Simulation summary

HfNbSnS₆ (P312, trigonal), sheet, 2-layer
functional: r²SCAN+D3(BJ)
mean nearest-neighbor separation: 2.475 Å
thickness between the outermost atoms: 8.657 Å
mean interlayer spacing ⟨d⟩: 5.803 Å

Rb2AgNbS4, (010) film, about 14 Å thick, with Te for the outermost S
functional: DFT-PBEsol
mean nearest-neighbor separation: 2.613 Å
thickness between the outermost atoms: 13.18 Å
distance from a substituent to the closest unsubstituted atom of the slab: 2.621 Å

SnGeO4 (C2/m), (001) surface, 22.3 Å film
functional: hybrid DFT (HSE06)
mean nearest-neighbor separation: 1.917 Å
slab thickness between the outermost nuclei: 21.59 Å
closest atom–atom distance: 1.829 Å

Pt₆Ag₅ (C2/m, monoclinic), (100) facet, slab thickness = 14.7 Å
functional: DFT (r2SCAN)
mean nearest-neighbor separation: 2.735 Å
slab thickness between the outermost nuclei: 13.69 Å
closest atom–atom distance: 2.655 Å